crystal	case	method	remark	core-level O 1s binding-energy shift (relative to its element's mean in the defect-free film) [eV]
glassy InGaZnO4	O atom (neighbours Ga at 1.82 Å (which has 4 O), Ga at 1.84 Å (4 O), Ga at 2.01 Å (5 O); 2.35 Å from the defect) at interstitial H (charge -1; as H on metal; nearest metals In at 1.7 Å, Ga at 1.9 Å, Ga at 2.9 Å, In at 3.4 Å and In at 3.5 Å)	HSE06 ΔSCF on r2SCAN geometries	not checked against measurements; a learned potential made the glass; usually not the lowest form at this charge; without the cell's charged background, about 0.2 eV higher per unit of positive charge	-0.18